Computed values

## MnV2F6 [C2/m], temperature: 300
Boltzmann equation in r2SCAN+U results
mean relative phonon linewidth at 300 K (r2SCAN+U): 1.8 %
coherence fraction κ<sub>C</sub>/κ<sub>L</sub> at 300 K (r2SCAN+U, BTE): 3.69 %